Simulation summary

[rev-vdW-DF2] Ru(CH3NC(CH3)NCH2)(Me-amd) adsorbed on Ru(10-15), Me-amd: N,N'-dimethylacetamidinate: net atoms-in-molecules (AIM) charge of the adsorbate = -0.66 e, ΔΦ_ads at an area of 1.69 nm² per adsorbate = -1.38 eV, highest harmonic vibrational frequency of the adsorbate = 3062 cm^-1
[rev-vdW-DF2] HCOO adsorbed on Mo(321) already carrying 10.8 F adatoms per square nanometre, A = 1.11 nm²: net atoms-in-molecules (AIM) charge of the adsorbate = -0.60 e, change in work function due to adsorption = -0.16 eV, highest harmonic vibrational frequency of the adsorbate = 2997 cm^-1
[rev-vdW-DF2] atomic Cl adsorbate on Si-terminated TaSi2(10-12) with a preadsorbed Si density of 15.7 per nm², A = 1.53 nm² (remark: the surface itself rearranges; the layer rearranges into a lower form than its reference; an adsorbed state may be short-lived; the layer has a lower arrangement that the search missed; the layer is metastable): net atoms-in-molecules (AIM) charge of the adsorbate = -0.74 e, change in work function due to adsorption = 0.10 eV, highest harmonic vibrational frequency of the adsorbate = 323 cm^-1
[rev-vdW-DF2] SiH2I adsorbate on a tetragonal WSi2(112) slab with Si termination and a pre-existing W adlayer of 18.5 atoms nm⁻², A = 1.24 nm² (remark: an adsorbed state may be short-lived; the layer is metastable): net atoms-in-molecules (AIM) charge of the adsorbate = -0.64 e, change in work function due to adsorption = -0.11 eV, highest harmonic vibrational frequency of the adsorbate = 1421 cm^-1
[rev-vdW-DF2] chd adsorbed on Ir(111) precovered with 1.9 (Cp) per nm², 1.61 nm² cell, chd: 1,3-cyclohexadiene (remark: the layer has a lower arrangement that the search missed): net atoms-in-molecules (AIM) charge of the adsorbate = -0.24 e, change in work function due to adsorption = -0.25 eV, highest harmonic vibrational frequency of the adsorbate = 3021 cm^-1
[r2SCAN+rVV10] AlMe2(OiPr) adsorbed on chlorinated monoclinic HfO2(-111), with 2.3 terminal Cl and 6.9 bridging Cl per nm², molecular adsorbate, areal density 0.76 nm⁻²: net QTAIM charge of the adsorbate = 0.03 e, adsorption-induced vacuum level shift = 0.16 eV
[r2SCAN+rVV10] acetylacetone (enol) adsorbed on hydroxylated monoclinic ZrO2(001), with 7.5 bridging OH per nm², coverage 0.93 per nm², intact (remark: at best metastable, as a reacted form is lower in r2SCAN+rVV10): net QTAIM charge of the adsorbate = -0.01 e, adsorption-induced vacuum level shift = -0.94 eV
[rev-vdW-DF2] SiH3Cl on NiSi(111) with mixed Ni/Si termination and an iPr-amd precoverage of 1.3 per nm², 1.54 nm² cell, iPr-amd: N,N'-diisopropylacetamidinate (remark: an adsorbed state may be short-lived): net atoms-in-molecules (AIM) charge of the adsorbate = -0.08 e, change in work function due to adsorption = 0.33 eV, highest harmonic vibrational frequency of the adsorbate = 2199 cm^-1
[rev-vdW-DF2] C2H5 on the mixed aluminum/ruthenium-terminated RuAl (110) surface: net atoms-in-molecules (AIM) charge of the adsorbate = -0.36 e, ΔΦ_ads at an area of 1.01 nm² per adsorbate = -0.62 eV, highest harmonic vibrational frequency of the adsorbate = 3035 cm^-1
[rev-vdW-DF2] P(CH3)2* on Al/Cu-terminated θ-CuAl2(101): net atoms-in-molecules (AIM) charge of the adsorbate = -0.46 e, ΔΦ_ads at an area of 1.41 nm² per adsorbate = -0.52 eV, highest harmonic vibrational frequency of the adsorbate = 3019 cm^-1